First-principles data

Task: estimate the r²SCAN-D4//ωB97X-D3(BJ) result for dissociative ionization of gaseous TaF3(NH2) by electron impact to give TaF3 + NH2⁺ + 2 e⁻ (remark: not checked against measurements).
Answer: thermochemical reaction threshold ΔE(0 K) 14.93 eV

Q: What does r²SCAN-D4//ωB97X-D3(BJ) give for the gas-phase dissociative ionization e⁻ + SiH2(NHtBu) → SiH2 + NHtBu⁺ (rearranged) + 2 e⁻ (remark: not checked against measurements)?
A: The thermochemical reaction threshold ΔE(0 K) is 8.41 eV.

Q: What does CCSD(T)//ωB97X-D3(BJ) give for the gas-phase dissociative ionization e⁻ + GeCl2Br → GeClBr⁺ + Cl + 2 e⁻ (remark: not checked against measurements)?
A: The thermochemical reaction threshold ΔE(0 K) is 11.83 eV.

Task: estimate the CCSD(T)//ωB97X-D3(BJ) result for the gas-phase ion-pair formation e⁻ + SnH2Cl2 → SnHCl2⁺ + H⁻ + e⁻ (remark: not checked against measurements).
Answer: thermochemical reaction threshold ΔE(0 K) 10.56 eV

Task: estimate the ωB97M-V//ωB97X-D3(BJ) result for the process e⁻ + SiF2(OH)2 → SiF2(OH)⁻ + OH (DEA, gas phase) (remark: not checked against measurements).
Answer: thermochemical reaction threshold ΔE(0 K) 3.78 eV

Q: What does B2GP-PLYP-D3(BJ)//ωB97X-D3(BJ) give for the gas-phase ion-pair formation e⁻ + AlF3(NCMe) → AlF3⁻ + MeCN⁺ + e⁻ (NCMe: acetonitrile) (remark: not checked against measurements)?
A: The thermochemical reaction threshold ΔE(0 K) is 12.51 eV.

Task: estimate the CCSD(T)//ωB97X-D3(BJ) result for the gas-phase dissociative ionization e⁻ + MoO(OH)2 → MoO(OH)⁺ + OH + 2 e⁻ (remark: not checked against measurements; some of this molecule's thresholds have a large triples correction; a ground state's spin is unsure).
Answer: thermochemical reaction threshold ΔE(0 K) 12.36 eV

Q: What does r²SCAN-D4//ωB97X-D3(BJ) give for the BCl2 + O⁺ + 2e⁻ channel in the electron ionization of gas-phase BOCl2 (remark: not checked against measurements)?
A: The thermochemical reaction threshold ΔE(0 K) is 19.56 eV.